Computed values

GeO2 (space group I41/amd) | DFT (PBEsol) | theoretical band gap 2.36 eV; vs measured: GeO2 (rutile, P42/mnm): optical gap 5.35 eV (direct-allowed transition)
NaNO2 (space group Imm2, no. 44), uniaxial strain ε = +2% along [010] | GW (G0W0@PBE) | theoretical band gap 6.65 eV; vs measured: unstrained NaNO2 (Imm2): optical gap 3.14 eV (293 K)